Computed values

Formula & Case & Theory & Remark & Result \\
\hline
amorphous In-Ga-Zn oxide (In:Ga:Zn = 5:1:3) & In atom (bonded to 6 O at 2.04 to 2.48 Å), defect-free, quenched sample 4 & HSE06 on r2SCAN geometries & such values missed their lab check, which had only other elements; a learned potential made the glass; the sign means little, as η is near 1 & ¹¹⁵In NQCC (C_Q) -352 MHz \\
anatase TiO2:Dy,Ta (1 Dy and 1 Ta at Ti sites, 8-formula-unit cell) & most stable of the configurations tested, unstressed P1 structure, axes as in ideal anatase with a ≤ b, single-domain constant-strain values at 0 K & PBEsol & the same calculation in r2SCAN+rVV10 missed its lab check; functionals disagree on whether it's polar; the cell is polar, so this may be a frozen ferroelectric's response & lowest principal static k-value 22.5; middle eigenvalue of the static dielectric tensor 58.5; ε_static (largest eigenvalue) 60.8 \\